r2SCAN+rVV10 gives a top Sn atom (originally bonded to 6 F) carrying 1 PEt3 on (001) surface of SnF4 (1.65 nm² cell) (remark: a state may be metastable) a Bader partial charge on the tin atom of 2.44 e, a total ligand charge from Bader analysis of 0.73 e, a displacement of the Sn atom away from the surface of 0.24 Å, a shortest tin–surface bond length of 2.12 Å and a number of bonds still linking the Sn atom to the surface of 5.

DFT (r2SCAN) gives Sn located at the coincidence interface formed by Ru(0001) and the Al-terminated α-Al2O3(0001) surface (one solute atom per 0.76 nm², matched at 3:1 surface cells, rotated by 30°, Al2O3 strained by -1.6% and -1.6%) (remark: this method missed its lab check; an idealized interface, with no sites tried inside the Al2O3; the cell's two interfaces act on each other across the thin layer; a lower structure may exist; a lower, rearranged form isn't counted) a solute-induced change in the work of separation per solute atom in the Rice-Wang model, solute on the Ru side after fracture (negative = embrittling) of -2.49 eV and a ΔW_sep (solute on the Ru fracture surface) of -0.52 J/m2.

ωB97X-D3(BJ) gives the gas-phase reaction WCl5 + cyclo[OSiH2OSiH2OSiH2OSiH2] → W(OSiH2OSiH2OSiH2OSiH2Cl)Cl4 (second reactant: a molecular model of a siloxane ring of four Si; surface modeled: silica) (remark: the new group bends back onto the metal, which a surface may not allow) a reaction entropy change ΔS at 298 K and a pressure of 1 bar of -197.2 J/(mol K) and a ZPE contribution to the enthalpy of reaction of 6.5 kJ/mol.

ωB97M-V/SMD//B3LYP-D4 with no outer waters predicts that aqueous [Zr(C2H4NO2)(OH)(H2O)4]²⁺ (pentagonal bipyramidal, singlet, ligand bound by 1 O on N and 1 carbonyl O, protonated at amide N; ligand, in any protonation state: acetohydroxamate) has a Wiberg bond order from Zr to the ligand's O on N of 0.63, a bond order (Wiberg) between Zr and the ligand carbonyl O of 0.50, a zirconium–hydroxo Wiberg bond order (WBO) of 1.05, a lowest Wiberg index between zirconium and an aqua ligand of 0.33 and a max. WBI(Zr–OH2) of 0.38.

harmonic transition-state theory on RPBE//rev-vdW-DF2 gives Al(CH3)3* + WOF4* → Al(CH3)3F* + WOF3* on W(110) (remark: further bonds break past the saddle) a base-10 logarithm of the per-site forward rate constant in s⁻¹ at 200 °C and unit coverages of 9.0, a base-10 logarithm of the per-site forward rate constant in s⁻¹ at 300 °C and unit coverages of 9.7 and a base-10 logarithm of the per-site forward rate constant in s⁻¹ at 400 °C and unit coverages of 10.1.

rev-vdW-DF2 predicts that an ordered monolayer of the carboxylic acid C3H6O2 (R-COOH → RCOO* + ½ H2, R = ethyl) on bare Pt(111) (4.28 molecules per nm², 2 per cell) (remark: this kind of calculation missed its lab check) has a film thickness from the topmost atom of the uncoated substrate to the topmost atom of the monolayer, ignoring hydrogen of 4.2 Å.

r2SCAN+rVV10 gives a bilayer of ZrSSe (Se-Zr-S from the bottom) on SnS2 sliding from AbC AbC to AbC BcA stacking (sites lettered from the bottom, anions in capitals, strained to a common lattice) (remark: not checked against measurements) an in-plane lattice parameter a of 3.692 Å, an isotropic in-plane strain imposed on the SnS2 layer of 1.02 %, a biaxial strain of the ZrSSe (Se-Zr-S from the bottom) layer of -1.09 %, a magnitude of ΔV across a lone ZrSSe layer on this lattice of 0.051 V, an electrostatic potential step change (top − bottom, in vacuum) of 48.6 mV and a switchable 2D sheet polarization (half the size of the change in dipole per area normal to the plane) of 0.215 pC/m.

DFT (LDA) predicts that tetragonal (P42/nmc) Hf0.5Zr0.5O2 with Y on 6.25% of the cation sites and P on 6.25% of the cation sites (stress-free, one quasi-random Hf14Zr14Y2P2O64 cell) (remark: not checked against measurements; the tetragonal cell is distorted, and is tetragonal only on average) has an orientationally averaged ε_∞ of 5.13.

harmonic transition-state theory on rev-vdW-DF2 gives CH3OH* → CH2OH* + H* on Ru(0001) already carrying 5.9 × 10¹⁴ CO/cm² (1.02 nm² cell) (remark: this method missed its lab check on clean surfaces' barriers) a base-10 logarithm of the forward reaction rate constant in s⁻¹ at 200 °C of 5.2, a base-10 logarithm of the forward reaction rate constant in s⁻¹ at 300 °C of 6.4, a base-10 logarithm of the forward reaction rate constant in s⁻¹ at 400 °C of 7.3 and a base-10 logarithm of the per-site reverse rate constant in s⁻¹ at 300 °C and unit coverages of 5.1.

r2SCAN with HSE06 band edges gives the point defect Mo_Al in rhombohedral AlLaO3 (#167) a ZPL position for hole capture by a center of charge +1 of 2.85 eV, a lattice relaxation energy for hole capture by the +1 charge state of 0.94 eV, an avg. phonon energy (h⁺ capture at q = +1) of 82 meV, a lower bound on the Huang–Rhys factor S for hole capture in charge state +1 of 11.5, a classical barrier height E_b for nonradiative h⁺ capture at q = +1 of 0.96 eV and a photoluminescence linewidth at 300 K for recombination of a valence-band hole with the defect in charge state +1 of 0.68 eV.

r2SCAN+rVV10 gives the etch step (*NH)3SiF + HF(g) + NH3(g) → (*NH)2SiF2 + *NH2 + NH3(g) (HF breaking the Si-N back bond, with NH3 as the proton's relay; NH in place of three of the site's O neighbours) on α-cristobalite SiO2(101) with 4.9 single silanols per nm² (1.63 nm² cell) (remark: a proton is already shared or passed in the adsorbed state) a zero-point contribution to E_coads of both molecules before reaction of 0.22 eV.

DD-PBE0 gives interstitial H in amorphous In-Ge oxide (In:Ge = 5:1) (mean over samples, Fermi level at the conduction band minimum, against ½H2) (remark: a learned potential made the glass; not checked against measurements) a formation energy of the most favorable site in the +1 charge state of -1.08 eV and a ΔE_f(q = -1) at the lowest-energy site, with q = -1 limited to the hydride of 0.69 eV.

r2SCAN with HSE06 band edges gives the point defect Ta_i in ordered AlSb0.125As0.875 (#216) (an ordered alloy) (remark: a lower state may be missing) a ZPL position for hole capture by a center of charge +1 of 0.90 eV, a lattice relaxation energy for hole capture by the +1 charge state of 0.16 eV, an avg. phonon energy (h⁺ capture at q = +1) of 38 meV, a lower bound on the Huang–Rhys factor S for hole capture in charge state +1 of 4.4, a classical barrier height E_b for nonradiative h⁺ capture at q = +1 of 0.82 eV and a photoluminescence linewidth at 300 K for recombination of a valence-band hole with the defect in charge state +1 of 0.23 eV.

TASK on r2SCAN+rVV10 geometries predicts that a shorted capacitor of polar (Pca21) Hf0.5Zr0.5O2 (111) between Rh(111) electrodes (6 cation planes thick, ordered alloy, fcc Rh strained to fit the film, abrupt single-domain model, polarization counted from cubic fluorite, with 1 O removed for each outermost cation at its top interface, at the bottom electrode) (remark: the same calculation in r2SCAN+rVV10 missed its lab check; includes any change in the interface's bonding) has a ferroelectric modulation of the electron barrier height (polarisation away from minus towards the electrode) of -0.22 eV.

LAK on r2SCAN geometries gives an O atom (bonded to 3 In and 1 Ga; 3.29 Å from the defect) at an O vacancy with one H 2.2 Å away (charge -1; as H on metal; the missing O was bonded to 4 In; the metals nearest to the vacant site are In at 1.8 Å, In at 2.0 Å, In at 2.4 Å, In at 2.6 Å and In at 3.7 Å) in amorphous In-Ga-Zn-O (In:Ga:Zn = 3:1:1) (remark: such values missed their lab check; a learned potential made the glass; it may ionize in a larger cell; metals trap two of the electrons, and in HSE06 such forms are almost never as stable as charge +1; the sign means little, as η is near 1) a NQCC C_Q for ¹⁷O of 2.18 MHz.

hybrid DFT (HSE06) gives an O vacancy with added H and OH near the interface of SiO2 on Si(001) (model 3) (0.4 Å into the amorphous SiO2 from interface 1) (remark: one site in one model; its depth differs with its charge) a net spin polarization N↑ − N↓ in charge state 0 of 0.00 μB.